CuInTe2 (P-4m2), sheet, 2 layers | PBE+D3(BJ) | ionization energy: 4.40 eV
BaSnGe2 (Cmcm, No. 63), (001) slab, 7.8 Å thick film | DFT-LDA (remark: doubtful) | N(E_F): 0.140 states/eV per atom